crystal  symmetry  theory  result  experiment
cubic dipotassium hexabromorhenate  Fm-3m  DFT-PBE  density 4.11 g/cm^3; energy relative to the most stable decomposition products -17 meV per atom; cohesive energy 2.97 eV/atom  density = 4.4 g/cm³ (J1_1 type, X-ray density)
radium barium titanium sulfide (Ra2BaTiS5)  Fmmm  r2SCAN+rVV10  density 5.15 g/cm^3; energy relative to the most stable decomposition products 2 meV per atom; cohesive energy 5.06 eV/atom  -
erbium palladium boride (ErPdB4)  Imma  DFT-r2SCAN  density 8.08 g/cm^3; DOS(EF) 0.196 per eV per atom  -
AgVO3  C2  DFT-PBE  density 2.58 g/cm^3; energy relative to the most stable decomposition products 29 meV per atom; cohesive energy 5.12 eV/atom  AgVO3 (orthorhombic): density = 5200 kg/m³